Calculated properties

| crystal | case | functional | remark | result |
|---|---|---|---|---|
| amorphous indium gallium zinc oxide (In:Ga:Zn = 1:4:1 in atomic ratio) with interstitial hydrogen | mean over sites | DD-PBE0 + transition-state theory with r2SCAN prefactors | a learned potential made the glass; not checked against measurements; in r2SCAN it would probably ionise first at some sites; a larger cell would probably lower r2SCAN's barrier at some sites | base-10 logarithm of the transition-state-theory rate (per second) for metal-bound H to hydroxyl conversion over the lowest barrier, q = -1, 100 °C -3.4; base-10 logarithm of the transition-state-theory rate (per second) for metal-bound H to hydroxyl conversion over the lowest barrier, q = -1, 250 °C 1.4 |
| O vacancy capturing one H in amorphous In-W-O (In:W = 5:1) | mean over sites | r2SCAN + transition-state theory | a learned potential made the glass; not checked against measurements; in r2SCAN it would probably ionise first at some sites | base-10 logarithm of the transition-state-theory rate (per second) for metal-bound H to hydroxyl conversion over the lowest barrier, q = +1, 100 °C -1.2; base-10 logarithm of the transition-state-theory rate (per second) for metal-bound H to hydroxyl conversion over the lowest barrier, q = +1, 250 °C 2.9; base-10 logarithm of the transition-state-theory rate (per second) for metal-bound H to hydroxyl conversion over the lowest barrier, q = +1, 400 °C 5.2 |
| V_O containing one H in amorphous In_3Ga_1Zn_2O_x | mean over sites | HISS + transition-state theory with r2SCAN prefactors | a learned potential made the glass; not checked against measurements; in r2SCAN it would probably ionise first at some sites | common logarithm of the jump frequency in s⁻¹ for the lowest-barrier H migration step among metal cations, charge state +1, at 100 °C -8.7; common logarithm of the jump frequency in s⁻¹ for the lowest-barrier H migration step among metal cations, charge state +1, at 250 °C -2.6; common logarithm of the jump frequency in s⁻¹ for the lowest-barrier H migration step among metal cations, charge state +1, at 400 °C 0.8 |
| amorphous indium tungsten oxide (In:W = 14:1 in atomic ratio) with interstitial hydrogen | mean over sites | HSE06 + transition-state theory with r2SCAN prefactors | a learned potential made the glass; not checked against measurements | log10(k/s⁻¹) for the lowest-barrier proton transfer between O atoms at 100 °C, q = +1 5.8; log10(k/s⁻¹) for the lowest-barrier proton transfer between O atoms at 250 °C, q = +1 7.8; log10(k/s⁻¹) for the lowest-barrier proton transfer between O atoms at 400 °C, q = +1 9.0 |
| single F-for-O substitution in a low-density model of amorphous InGaZnO<sub>4</sub> at 5.24 g/cm³ | mean over sites | HSE06 (relaxed in HSE06) + transition-state theory with r2SCAN prefactors | a learned potential made the glass; not checked against measurements; a lower hop is often missed; one hop doesn't show how mobile it is | log10 of the F hopping rate in s⁻¹ over the lowest barrier, charge state +1, at 100 °C -4.0; log10 of the F hopping rate in s⁻¹ over the lowest barrier, charge state +1, at 250 °C 1.0; log10 of the F hopping rate in s⁻¹ over the lowest barrier, charge state +1, at 400 °C 3.7 |
| molecular N<sub>2</sub> trapped interstitially in an amorphous In/Ga/Zn oxide, In:Ga:Zn = 3:1:1 | mean over sites beside voids | HSE06 (relaxed in HSE06) + transition-state theory with r2SCAN prefactors | a learned potential made the glass; not checked against measurements; a lower hop is often missed; one hop doesn't show how mobile it is | log10 rate of the lowest-barrier N<sub>2</sub> diffusion hop, in s⁻¹, charge state 0, T = 100 °C -17.9; log10 rate of the lowest-barrier N<sub>2</sub> diffusion hop, in s⁻¹, charge state 0, T = 250 °C -9.3; log10 rate of the lowest-barrier N<sub>2</sub> diffusion hop, in s⁻¹, charge state 0, T = 400 °C -4.5 |
| amorphous indium gallium tin oxide (In:Ga:Sn = 1:1:1 in atomic ratio) with interstitial hydrogen | mean over sites | HSE06 (relaxed in HSE06) + transition-state theory with r2SCAN prefactors | a learned potential made the glass; not checked against measurements | log10(k/s⁻¹) for the lowest-barrier proton transfer between O atoms at 100 °C, q = +1 3.1; log10(k/s⁻¹) for the lowest-barrier proton transfer between O atoms at 250 °C, q = +1 5.9; log10(k/s⁻¹) for the lowest-barrier proton transfer between O atoms at 400 °C, q = +1 7.5 |
| V_O containing one H in amorphous In_2Ga_1Zn_1O_x | mean over sites | HISS + transition-state theory with r2SCAN prefactors | a learned potential made the glass; not checked against measurements | common logarithm of the jump frequency in s⁻¹ for the lowest-barrier H migration step among metal cations, charge state +1, at 100 °C -11.0; common logarithm of the jump frequency in s⁻¹ for the lowest-barrier H migration step among metal cations, charge state +1, at 250 °C -4.0; common logarithm of the jump frequency in s⁻¹ for the lowest-barrier H migration step among metal cations, charge state +1, at 400 °C -0.2 |
| amorphous indium gallium zinc oxide (In:Ga:Zn = 4:1:1 in atomic ratio) with interstitial oxygen | mean over sites | HISS + transition-state theory with r2SCAN prefactors | a learned potential made the glass; not checked against measurements; it may sooner change its charge at most sites; a lower hop is often missed | log10 of the lowest-barrier hop rate per second, charge 0, O-O bond passing to another pair of O, at 100 °C -10.2; log10 of the lowest-barrier hop rate per second, charge 0, O-O bond passing to another pair of O, at 250 °C -3.6; log10 of the lowest-barrier hop rate per second, charge 0, O-O bond passing to another pair of O, at 400 °C 0.2 |
| an interstitial N2 molecule in amorphous Ga-Zn oxide (Ga:Zn = 2:1) | mean over sites beside voids | DD-PBE0 + transition-state theory with r2SCAN prefactors | a learned potential made the glass; not checked against measurements; a lower hop is often missed; one hop doesn't show how mobile it is | log10 rate of the lowest-barrier N<sub>2</sub> diffusion hop, in s⁻¹, charge state 0, T = 100 °C -6.9; log10 rate of the lowest-barrier N<sub>2</sub> diffusion hop, in s⁻¹, charge state 0, T = 250 °C -1.4; log10 rate of the lowest-barrier N<sub>2</sub> diffusion hop, in s⁻¹, charge state 0, T = 400 °C 1.6 |